Al6As7Ga (No. 146), V(As) (q = 0) center (site 2 of 3), 56-atom host supercell by PBEsol → total magnetic moment per cell 1 μB, maximum local spin moment 0.163 μB
Co2NiPt3 (No. 147) by r2SCAN → density of states N(E) averaged over approximately E_F ± 0.4 eV 0.903 states/eV per atom, DOS spin polarization near E_F -57.87 %, maximum local spin moment 2.092 μB
HfS6SnTi, Ti(Hf) (q = 0) center in a sheet, 36-atom host supercell by SG4 (remark: doubtful) → valence band maximum below the vacuum level 6.26 eV
Fe3MnNi2 (No. 99) by r2SCAN (remark: doubtful: it relaxed to a cell whose proportions differ from the given one's by over 8%) → net magnetization 2.37 μB/atom
Ag2LiO4P (No. 82) by PBEsol → cell volume per atom 12.1 A^3/atom
Co3CrTa2 (No. 166), Fe(Co) center, on 1 of 12 sublattice sites by r2SCAN → density of states N(E) averaged over approximately E_F ± 0.4 eV 1.134 states/eV per atom
La2NaO6Ta (No. 146), F(O) center (site 1 of 2), on 1 of 24 sublattice sites by PBEsol → substitution energy 0.90 eV
Au5In (No. 123), Zn(Au) center (next to 9 Au and 1 In), on 1 of 20 sublattice sites by r2SCAN → substitution energy -0.26 eV
RuPdO4 (Cmmm) by SevenNet-0 (machine-learned potential) → incompressibility 208 GPa
Cd5SeTe4 (Imm2) by PET-OMat-S (machine-learned potential) → incompressibility 36 GPa
L12 Pb3U, Ge(Pb) center, on 1 of 24 sublattice sites by LDA (remark: not the ground state) → density of states N(E) averaged over approximately E_F ± 0.4 eV 2.053 states/eV per atom, DOS spin polarization near E_F 61.20 %, total magnetic moment per cell 18.52 μB, maximum local spin moment 2.147 μB
MoV12W (No. 2) by PET-OMat-S (machine-learned potential) → incompressibility 179 GPa